First-principles data

TaWSi4 in P4/mmm, (110) surface, 11.4 Å film / PBEsol / work function: 4.30 eV
In3GaScAlP6 in C2 / PET-OMAD-S (machine-learned potential) / transverse speed of sound in a polycrystal: 2.527 km/s / elastic Debye temperature: 294.4 K
ZnSnPSb in Cc / PET-OMat-S (machine-learned potential) / shear modulus (Hill average): 27.99 GPa / Young's modulus (Hill average): 70.53 GPa / Poisson's ratio (Hill average): 0.260 / longitudinal speed of sound in a polycrystal: 4.125 km/s / transverse speed of sound in a polycrystal: 2.349 km/s / elastic Debye temperature: 257.3 K
(110)-oriented HfCrRuAl surface in F-43m, thickness t = 15.4 Å / mBEEF / net magnetic moment: 0.77 μB/atom